Computed values

Task: estimate the r2SCAN meta-GGA result for an O atom (bonded to 3 In at 2.05 to 2.20 Å) in In-Zn-O in the amorphous phase (In:Zn at. ratio 1:1) (defect-free, melt-quenched sample 2) (remark: such values missed their lab check; a learned potential made the glass).
Answer: ¹⁷O C_Q 3.94 MHz and EFG asymmetry parameter η 0.69

Q: What does transition-state theory on RPBE//r2SCAN+rVV10 give for the reaction NH3 → NH2* + H* (dissociative adsorption) on Mo(110)-(2×1)-O surface (0.5 ML, threefold hollow sites) (periodic surface cell, 1.12 nm²) (remark: r2SCAN+rVV10 missed its lab check on barriers)?
A: The log10(rate/s⁻¹) per free site from the gas at 1 Torr, 300 °C is -2.3, the log10(rate/s⁻¹) per free site from the gas at 1 Torr, 400 °C is -1.6, the log10 of the rate constant in s⁻¹ from the adsorbed state at 100 °C is -0.3, the log10 of the rate constant in s⁻¹ from the adsorbed state at 200 °C is 2.4, the log10 of the rate constant in s⁻¹ from the adsorbed state at 300 °C is 4.2 and the log10 of the rate constant in s⁻¹ from the adsorbed state at 400 °C is 5.4.

Q: What does r2SCAN+rVV10//rev-vdW-DF2 give for CH2NH2 adsorbed on Ru(10-11) (remark: the same calculation in rev-vdW-DF2 missed its lab check)?
A: The ΔE_form with CH4, NH3 and H2 gases as the energy reference is -0.15 eV.

Task: estimate the PBE0-D3(BJ) result for gaseous RuCl4 (remark: a ground state's spin is unsure).
Answer: permanent electric dipole moment 0.00 D, E(HOMO) -7.86 eV, calculated E_gap (HOMO-LUMO) 3.41 eV, vibrational zero-point energy 13.1 kJ mol⁻¹, molar entropy under standard conditions of pressure, 298 K 363 J/(mol K) and harmonic frequency of the mode with the highest IR intensity 441 1/cm

Task: estimate the LAK on r2SCAN geometries result for interstitial H (charge 0; with a neutral H atom or a hole on O) in amorphous In-Ga-Zn-O (In:Ga:Zn = 2:1:3) (remark: not checked against measurements; a learned potential made the glass; such forms are almost never the stable ones; most sites ionize in HSE06).
Answer: SD of the complete ESR hyperfine pattern from In, Ga and H (4-site average) 13.5 mT, standard deviation σ of the entire electron paramagnetic resonance spectrum due to indium, gallium and hydrogen hyperfine splittings, smallest of 4 sites 8.2 mT, greatest overall electron spin resonance rms line width due to In, Ga and H hyperfine structure among 4 sites 17.0 mT and 1σ spread of ΔB_rms for the full ESR pattern from In, Ga and H hyperfine splittings (4 sites) 4.2 mT

Task: estimate the PBE0-D3(BJ) result for gaseous Ni(CO)3(NCMe) (NCMe: acetonitrile).
Answer: Ni-C bond length (central atom to ligand) 1.787 Å, Ni-N bond length (central atom to ligand) 1.955 Å, q_IAO of the central Ni 0.66 e and central-atom Ni charge from Bader charge analysis 0.54 e

Task: estimate the rev-vdW-DF2 result for the reaction TaF5* + AlH2* → TaF4* + AlH2F* on the Al-terminated Al3Ta(110) surface (remark: this method missed its lab check).
Answer: transition-state energy relative to the separately adsorbed reactants 0.07 eV

Task: estimate the r2SCAN-D4//PBE0-D3(BJ) result for the gas-phase reaction [Zn(NCO)2]2 → 2 Zn(NCO)2 (remark: not checked against measurements).
Answer: 298 K dissociation enthalpy 118.1 kJ mol⁻¹

Task: estimate the ωB97M-V/SMD//B3LYP-D4 result for Ge–H bond rupture by H2O attack on the Ge model cluster Ge(GeH3)2F–H in liquid water (microsolvated by 3 additional waters, in pure water, associative channel) (remark: this method missed its lab check; ωB97M-V's barriers for Ge and SiGe are far above those from measured etch rates).
Answer: Gibbs free energy of activation ΔG‡ at 25 °C for the greatest climb from the reactants or any previously reached minimum 140.7 kJ mol⁻¹ and log10 of the pseudo-first-order Eyring rate constant per bond in s⁻¹ at 25 °C in pure water -11.8

Task: estimate the DFT-LDA result for wurtzite AlN with Ca on 16.7% of the cation sites and Si on 16.7% of the cation sites ((0001) film at -2% biaxial strain, one quasi-random Al32Ca8Si8N48 cell, single domain) (remark: the same calculation in r2SCAN+rVV10 missed its lab check; functionals disagree widely).
Answer: effective d33 of a film clamped by its substrate, along the film normal 2.92 pm/V

Task: estimate the r2SCAN meta-GGA result for an In atom (bonded to 5 O; 3.94 Å from the defect) at an O vacancy holding one H (charge -1; as H on metal; the missing O was bonded to 3 In; nearest metals Ga at 1.6 Å, In at 2.1 Å, In at 2.1 Å, In at 2.2 Å and In at 3.9 Å) in amorphous In-Ga-Zn-O (In:Ga:Zn = 10:1:1) (remark: not checked against measurements; a learned potential made the glass; it may ionize in a larger cell; metals trap two of the electrons, and in HSE06 such forms are almost never as stable as charge +1; without the cell's charged background, about 0.2 eV higher per unit of positive charge; with the core hole its sign may differ).
Answer: initial-state contribution to the In 1s binding energy shift from the average over In atoms in the defect-free film 0.30 eV and initial-state ΔBE(In 1s) vs. the same atom without the defect -0.13 eV

Task: estimate the PBEsol ΔSCF on HSE06 geometries result for a Si atom (bonded to 1 O at 1.67 Å and 3 Si at 2.32 to 2.38 Å; 5.4 Å from the defect's centre; 0.8 Å into the Si from the interface) at interstitial H (charge +1; 1.2 Å into the amorphous SiO2 from the interface) in a stack of SiO2 film on the Si(111) substrate (remark: atoms' shifts narrowly missed their lab check; one small model of the interface; a lower structure may be missing; the frozen core made Si's shifts 12% too large in test molecules).
Answer: ΔE_B(Si 2p) relative to the same atom in the defect-free system 0.33 eV, initial-state contribution to the Si 2p core-level shift relative to the same atom without the defect 0.35 eV and core-hole screening contribution to the Si 2p shift with respect to the same atom in the absence of the defect -0.02 eV

Q: What does HSE06 ΔSCF on r2SCAN geometries give for an In atom (with a share of the trapped electrons; neighbours O at 2.15, 2.19, 2.20 and 2.20 Å; nearest metal Ga at 2.57 Å; 2.91 Å from the defect) at interstitial H (charge -1; as a hydroxyl; nearest metals Ga at 2.3 Å, In at 2.7 Å, Ga at 2.9 Å, In at 2.9 Å and Ga at 2.9 Å) in amorphous In-Ga-Zn oxide (In:Ga:Zn = 2:2:1) (remark: not checked against measurements; a learned potential made the glass; metals trap two of the electrons, and in HSE06 such forms are almost never as stable as charge +1; without the cell's charged background, about 0.2 eV higher per unit of positive charge)?
A: The XPS chemical shift ΔE_b of the In 3d level relative to its mean in the defect-free film is -0.41 eV.

Task: estimate the HSE06 + Boltzmann transport with a constant mean free path result for NiSb3 (Im-3) (r2SCAN structure) (remark: the same calculation in r2SCAN missed its lab check).
Answer: Hall carrier concentration n_H at 295 K (from the magnitude of the mean R_H) 0.805 ×10²² cm⁻³ and Hall mobility per nm of mean free path at 295 K 4.49 cm2/V·s

Task: estimate the rev-vdW-DF2//r2SCAN+rVV10 result for the reaction MoCl5 → MoCl4* + Cl* at a full inhibitor layer of butanethiol (bound by BuSH + OH* → C4H9S* + H2O; 3.1 per nm²) on amorphous Ta2O5 with 4.7 OH per nm² (1.27 nm² cell) (remark: not checked against measurements; an unconfirmed saddle; one patch of a glass that a learned potential made; other bonds change too; the slab has a lower form).
Answer: energy of the transition state with respect to the separated reactants -0.03 eV

Q: What does r2SCAN + Boltzmann transport with a constant mean free path give for AgAuCd2 (Fm-3m) (r2SCAN structure) (remark: this method missed its lab check; the lattice has imaginary phonons at 295 K in one or more functionals)?
A: The Hall carrier concentration n_H at 295 K (from the magnitude of the mean R_H) is 11.4 ×10²² cm⁻³ and the Hall mobility per nm of mean free path at 295 K is 0.570 cm2/V·s.